formula  symmetry  case  theory  remark  result
pyrochlore V2Y2O7  -  -  PBEsol  -  density of states within about 0.4 eV of the Fermi level 0.478 states/eV per atom; spin polarisation near the Fermi level 97.79 %; largest spin moment on one atom 0.870 μB
rhombohedral TiIn3Y3S8  R-3m  neutral hydrogen interstitial, 30-atom cell, from the pure elements  HSE06  doubtful: it includes the strain energy of another functional's geometry  defect formation energy 1.53 eV
cubic GaAgCs2Cl6(110) surface  Fm-3m  10.8 Å film  HSE06  -  surface energy 0.15 J/m2
orthorhombic CsPS3  Immm  -  HSE06  -  shear modulus (Hill average) 3.62 GPa; Young's modulus (Hill average) 9.35 GPa; Poisson's ratio (Hill average) 0.291; longitudinal speed of sound in a polycrystal 2.168 km/s; transverse speed of sound in a polycrystal 1.177 km/s; elastic Debye temperature 121.8 K
monoclinic Nb2PtTe6  C2/m  zirconium atom occupying a niobium lattice site, 1 in 10  MACE-MPA-0 (machine-learned potential)  doubtful: it includes the strain energy of another functional's geometry  substitution energy -0.91 eV
Nb2PdAl3  P63/mmc  Ti substituting for Nb, 1 in 12  HSE06  -  density of states within about 0.4 eV of the Fermi level 0.322 states/eV per atom
tetragonal Bi8Cu3La4  P-4m2  neutral vacant copper site (site 1 of 3), 30-atom cell  r2SCAN  -  mean outward shift of the defect site's first shell of neighbours -0.061 Å; largest shift of a host atom 0.081 Å
triclinic Sn5Ge11  P1  neutral vacant tin site (site 1 of 5), 48-atom cell, Ge-rich  r2SCAN  -  defect formation energy 0.61 eV